rhombohedral tin disulfide (space group R-3m), under an applied pressure of 2 GPa; r2SCAN+D3(BJ); lattice constant a 3.633 Å; lattice constant c 51.27 Å; density 4.663 g/cm³; mean distance to the nearest neighbour 2.556 Å [lab value: SnS2 (hexagonal, P-3m1) at ambient pressure: density = 4.5 g/cm³; SnS2 (rhombohedral R-3m) at ambient pressure: a = 3.64, c = 53 Å]
tetragonal VNi2Al (space group P4/mmm), under biaxial strain of -1% in the (001) plane; DFT-r2SCAN; lattice constant a 2.623 Å; lattice constant c 6.767 Å; density 6.965 g/cm³; mean distance to the nearest neighbour 2.487 Å; shortest distance from Al to its first shell of neighbours 2.462 Å; longest distance from Al to its first shell of neighbours 2.623 Å
GaO (space group Imm2); DFT-HSE06; lattice constant a 3.089 Å; lattice constant b 8.209 Å; lattice constant c 4.898 Å; density 4.585 g/cm³; mean distance to the nearest neighbour 1.894 Å
triclinic HfTiZr2O2 (space group P1), under an applied pressure of 6 GPa; DFT-r2SCAN; lattice constant a 5.949 Å; lattice constant b 5.951 Å; lattice constant c 6.298 Å; density 8.437 g/cm³; mean distance to the nearest neighbour 2.215 Å; shortest distance from Zr to its first shell of neighbours 2.234 Å
trigonal NaLi2AcSb2 (space group P-3m1); DFT-PBEsol; lattice constant a 4.755 Å; lattice constant c 7.714 Å; density 5.578 g/cm³; mean distance to the nearest neighbour 2.952 Å
Ag2BrI, sheet; DFT-r2SCAN; lattice constant a 4.429 Å; mean distance to the nearest neighbour 2.783 Å; height between the outermost atoms 4.030 Å
orthorhombic Fe2CoNiGe8 (space group Immm); DFT-PBEsol; lattice constant a 6.081 Å; lattice constant b 8.053 Å; lattice constant c 8.054 Å; density 6.823 g/cm³; mean distance to the nearest neighbour 2.281 Å; shortest distance from Ni to its first shell of neighbours 2.293 Å
orthorhombic FeGa2 (space group Fddd); DFT-HSE06 (remark: doubtful: two programs disagree under PBEsol); lattice constant a 4.609 Å